Computed values

With DFT-r2SCAN, we obtain for Hg$_2$Nb$_2$O$_7$ [C2/c] a total magnetic moment per atom of 0.00 μ_B/atom. With optB86b-vdW, we obtain for AsTe$_2$ [P-3m1] a formation energy of 0.05 eV atom⁻¹. With DFT-r2SCAN, we obtain for As$_2$Mg$_2$O$_7$ [P2$_1$/c] an energy above the lowest-energy combination of other phases of 26 meV atom⁻¹. With r²SCAN+rVV10, we obtain for the (0001) surface of Hg3SiS2F6 [P-3m1] an ionisation potential from a semi-local functional of 8.26 eV and a semi-local DFT electron affinity (EA) of 4.72 eV. With DFT-r2SCAN, we obtain for CaLi$_2$O$_4$Si(100) [I-42m] a γ$_{surf}$ of 1.18 J/m². Calculations on AuBaC$_6$ [R-3m] with r²SCAN+rVV10 yield a ρ of 5.83 g/cc, an energy above the lowest-energy combination of other phases of 0 meV atom⁻¹, an atomization energy per atom of 6.76 eV atom⁻¹ and a density of states at the Fermi level of 0.25 per eV per atom. Calculations on Zn2TeSe [R3m] with DFT-r2SCAN yield a formation energy of -0.68 eV atom⁻¹. With DFT-r2SCAN, we obtain for C$_{41}$Si$_{39}$ [P1] a compression modulus of 230 GPa. With r²SCAN+rVV10, we obtain for Ag$_2$S [Pn-3m] a ρ of 5.34 g/cc, an energy above the lowest-energy combination of other phases of 105 meV atom⁻¹ and an atomization energy per atom of 3.14 eV atom⁻¹. In the lab, Ag2S (P21/c) shows a cohesive energy of 3.03 eV per atom (heats of formation). In the lab, Ag2S (acanthite, P21/c) shows a density of 7.3 g/cm³ (specific gravity). Calculations on a beryllium substitutional on aluminum (BeAl) in Ag$_4$Al$_7$GaNa$_4$O$_{16}$ [P1] with derived from HSE06, and from the study of a defect (r²SCAN, against HSE06's band edges, with one trapped carrier's self-interaction removed) yield a ΔE between dopant acceptor level E$_A$ and nearest band edge of 1.54 eV. With DFT-r2SCAN, we obtain for KNO$_2$Zr$_2$(10-10) [P6$_3$mc] an E$_{vac}$ − E$_F$ of 2.92 eV. Calculations on CuLi$_{24}$P$_4$Zn$_7$(02-21) [P3m1] with DFT-PBEsol yield a γ$_{surf}$ of 0.73 J/m². Calculations on C8H [P-3m1] with r²SCAN+rVV10 yield a ρ of 3.09 g/cc, an energy above the lowest-energy combination of other phases of 66 meV atom⁻¹ and an atomization energy per atom of 7.08 eV atom⁻¹. Calculations on Ir$_2$Se$_3$Te$_3$ [P2$_1$] with r²SCAN+rVV10 yield a formation energy of -0.33 eV atom⁻¹. With r²SCAN+U ΔSCF, scaled to measurement, we obtain for H$_6$N$_3$Y [R-3] an estimated energy of the first Ce³⁺ 4f–5d absorption band of 3.10 eV. Calculations on the (010) surface of WMoO6 [Pmn21] with HSE06, as a correction to r²SCAN+rVV10 yield an ionization energy I from DFT-HSE06 of 9.21 eV and an E$_{vac}$ − E$_C$ (HSE06) of 6.61 eV. With DFT-PBEsol, we obtain for GaGeNi [R-3m] a ρ of 7.52 g/cc, an energy above the lowest-energy combination of other phases of 19 meV atom⁻¹ and a density of states at the Fermi level of 0.33 per eV per atom. With DFT-HSE06, we obtain for AuCa$_5$Cu$_4$N$_5$ [P4$_2$/m] a calculated E$_g$ (direct) of 1.26 eV and a calculated fundamental gap including spin–orbit effects of 1.10 eV. Calculations on AlReSi [P4/nmm] with vdW-DF-cx yield a total magnetic moment per atom of 0.00 μ_B/atom. With derived from HSE06, and from the study of a defect (r²SCAN, against HSE06's band edges), we obtain for a boron substitutional on silicon (BSi) in Al$_3$AsCa$_{12}$Ga$_8$N$_{36}$Si$_{12}$ [P1] a ΔE between dopant acceptor level E$_A$ and nearest band edge of 1.80 eV. With DFT-HSE06, we obtain for AsHf$_3$N$_3$ [P4$_2$/mnm] a calculated E$_{gap}$ of 0.15 eV. Calculations on Ni$_9$Pt [Cmmm] with DFT-r2SCAN yield a total magnetic moment per atom of 0.72 μ_B/atom. Calculations on CuO$_4$V [C2/c] with r²SCANh yield a total magnetic moment per atom of 0.00 μ_B/atom. With DFT-PBEsol, we obtain for hexagonal GaInO$_3$ a rigidity modulus of 76 GPa and a Young's modulus (Y) of 202 GPa.